Calculated properties

rSCAN run on SiSe2 (P-4m2), atomically thin sheet, 1 ML finished: electron affinity χ = 3.66 eV
r2SCAN meta-GGA run on MnRhCl6 (C2), atomically thin sheet, number of layers: 2 finished: highest spin magnetic moment among all atomic sites = 3.849 μ_B
r2SCAN meta-GGA run on ordered Mg0.5Zn0.5S(11-20) surface (P3m1), 9.7 Å thin film finished: theoretical E_gap = 3.49 eV
HSE06 hybrid DFT run on ordered Mg0.125Cd0.875Te (Cm), Te-site Cl (site 3 of 8), 1 in every 24 substituted (remark: doubtful) finished: theoretical largest gap near E_F = 1.056 eV
BEEF-vdW run on TaMo (I4/mmm) finished: density of states within about 0.2 eV of the Fermi energy = 0.604 states/eV per atom
DFT (PBEsol) run on Cu5Hg2Al (Fmmm) finished: density of states within about 0.4 eV of the Fermi energy = 0.246 states/eV per atom
HSE06 hybrid DFT run on Y2PtTe, slab cut parallel to the (11-20) plane, about 10 Å thick, orientation given in the ordered crystal's axes, with tin in place of the outermost platinum finished: work function = 3.81 eV
r2SCAN meta-GGA run on FePt9Ga2 (P4/mmm) (remark: not the ground state) finished: cell length a = 3.903 Å, length of lattice vector c = 11.71 Å
DFT (PBEsol) run on BaRhCu2(11-20) surface (R3m), 8.6 Å thin film finished: work function = 3.22 eV
vdW-DF-cx run on FePt4Pd4 (I4/mmm), (110) surface, 11.6 Å film (remark: doubtful: it includes the strain energy of another functional's geometry) finished: γ_surf = 2.18 J/m2
r2SCAN meta-GGA run on zinc-blende GaSb finished: cell length a = 6.132 Å [measured: a = 6.09 Å (single crystal, 300 K)]
HSE06 hybrid DFT run on Ga7P3AsSb3 (P1), neutral P vacancy (site 1 of 3), 42-atom cell, from the pure elements (remark: doubtful: it includes the strain energy of another functional's geometry) finished: defect formation energy = 3.51 eV
DFT (PBEsol) run on ordered Al2Ge0.5Si0.5O5 (Amm2) finished: theoretical largest gap near E_F = 4.370 eV, theoretical HOMO-LUMO gap = 4.370 eV
HSEsol run on Ag2Cu3Al8 (Cmmm), (110) surface, 13.7 Å film (remark: doubtful: it includes the strain energy of another functional's geometry) finished: γ_surf = 1.19 J/m2
HSE06 hybrid DFT run on Rh3Al2Pt22 (P1), far pair finished: density of states within about 0.4 eV of the Fermi energy = 0.927 states/eV per atom
r2SCAN meta-GGA run on Co2NiPt2 (Amm2) finished: Poisson's ratio ν_H in the Hill approximation = 0.327, v_L (polycrystal) = 4.858 km/s, transverse sound velocity v_t of the polycrystalline aggregate = 2.462 km/s, θ_D from elastic constants = 351.2 K
r2SCAN meta-GGA run on Ag2TeSe4 (Pbam), Se-site P (2-fold site), 1 in every 16 substituted (remark: doubtful: the cells may differ in a second way, such as a distortion that only some of them made, so their differences needn't come from the stated change) finished: substitution energy E_sub = -0.12 eV
rVV10 run on InAlS3 (Cmc2_1) finished: Hill-averaged shear modulus G_H = 16.55 GPa, Hill-averaged Young's modulus = 43.57 GPa, Poisson's ratio ν_H in the Hill approximation = 0.317
r2SCAN meta-GGA run on Fe7Al4Ge6 (Im-3m) (remark: doubtful) finished: cell length a = 7.695 Å
DFT (PBEsol) run on Mg5Ni3O8 (R-3m) finished: highest spin magnetic moment among all atomic sites = 1.542 μ_B
DFT-LDA run on LaNiGe2(001) surface (Pnma), 10.5 Å thin film finished: work function = 3.84 eV
rVV10 run on GaSe (P-6m2), Se-site B (site 1 of 2), 1 in every 16 substituted finished: highest spin magnetic moment among all atomic sites = 0.073 μ_B
HSE06 hybrid DFT run on Sc2RuBi (P4/mmm) finished: theoretical E_gap = 0.00 eV
HSE06 hybrid DFT run on MgPdF4(010) surface (Cmmm), 6.7 Å thin film (remark: doubtful) finished: electron affinity χ = 7.23 eV